Calculated properties

AM05 predicts that titanium orthosilicate [P2, no. 3] (remark: doubtful) has a CBM effective mass of 5.49 m0. LDA gives 1T-titanium diselenide [P-3m1, no. 164] a DOS within ~0.2 eV of E_F of 0.329 states/eV per atom, a mean Fermi speed of 4.531 10⁵ m/s, a modulus of rigidity (Hill average) of 33.05 GPa, a Young's modulus (Voigt–Reuss–Hill average) of 81.44 GPa, a C11 of 127.9 GPa and a C12 of 29.21 GPa. Measurements on it find a C11 of 120 GPa (trigonal, single crystal, inelastic neutron scattering) and a C12 of 42 GPa (trigonal, single crystal, inelastic neutron scattering). revTPSS predicts that NbK3O8 [I-42m, no. 121] has a mean atomic volume of 15.8 Å3/atom. GLLB-SC gives ordered Hf0.5Zr0.5Se2 [P21/m, no. 11] (-3% uniaxial strain along [100]) (remark: doubtful) a reciprocal of the direction-averaged inverse hole effective mass of 0.357 m0.